Q: What does HISS give for Au on Si's site next to In on Si's site in diamond cubic Si (space group Fd-3m) (net spin 1 μB at charge +1 and 2 μB at charge 0) (remark: the spin is unsure; the carrier changes its orbital on the way; such barriers missed their lab check, and real ones can be far lower)?
A: The Marcus capture barrier (hole capture at charge 0) is 0.06 eV.

Q: What does HISS give for a K-on-Ga substitution (K_Ga) in GaN (M_tot = 1 μ_B at q = +1, M_tot = 2 μ_B at q = 0) (remark: the spin is unsure; may be a broken-symmetry spin state; other motions may carry the capture; such barriers missed their lab check, and real ones can be far lower)?
A: The Marcus capture barrier (electron capture at charge +1) is 1.61 eV.